| Formula | Symmetry | Functional | Result |
|---|---|---|---|
| YAgSe₂ | P3m1, trigonal | r2SCAN | electron effective mass 0.91 m0 |
| LiNbO3-type FeGaO₃ | R3c, rhombohedral | a switching path (energies and Berry phases in r²SCAN+U) | intrinsic coercive field 25.9 MV/cm |
| V₂Re₂NiBe₇ | P3̄m1, trigonal | r2SCAN | E_form -0.4 eV/atom |
| Th2MoC2 | C2/m | PET-OMat, quasi-harmonic to first order, on a structure that the potential relaxed and DFT didn't | average linear thermal expansion coefficient at room temperature (machine-learning potential) 6.8 ppm/K; mean linear thermal expansion coefficient from 300 to 1000 K predicted by a machine-learning potential 7.5 ppm/K; Grüneisen parameter γ at room temperature (MLIP) 1.26; MLIP-predicted isochoric thermal pressure coefficient at room temperature 2.39 MPa/K |
| hcp PtH | - | r2SCAN | V/N 9 Å³/atom |
| Cu₂ZnO₂ | C222, orthorhombic | a calculation of effective masses (r²SCAN on HSE06's structure, without spin-orbit coupling) | ⟨mh*⟩ 0.626 m0; electron effective mass for density of states calculations 1.165 m0; smallest principal value of the conduction-band effective mass tensor 0.40 m0; m*e along the heaviest axis 2.177 m0; energy separation to the next conduction band at the CBM 1.56 eV; m*_DOS,h 0.86 m0 |
| GaSb(PO₄)₂ | C2, monoclinic | r²SCAN, static, by perturbation theory | powder-averaged static SHG coefficient 1.81 pm/V; maximum static SHG coefficient for parallel polarizations 3.10 pm/V |
| Na₂Hg₃PbBi₄ | P4/mmm, tetragonal | r²SCAN+rVV10 | V/N 29 Å³/atom |
| KAu2P | P4/nmm | r²SCAN+rVV10 | ε(0) 15 |
| V₂GaAl₅ | P4/mmm, tetragonal | r2SCAN | V/N 14 Å³/atom |
| HfZr₂N₃ | Immm, orthorhombic | r2SCAN | calculated density 9.37 g/cm³; energy above the convex hull of competing phases 35 meV atom⁻¹; cohesive energy Ec 7.28 eV/atom; electronic density of states at the Fermi level N(EF) 0.31 per eV per atom |
| Na₂Th₂P₃F | R3m, rhombohedral | r2SCAN | calculated density 5.16 g/cm³; energy above the convex hull of competing phases 137 meV atom⁻¹; cohesive energy Ec 4.77 eV/atom |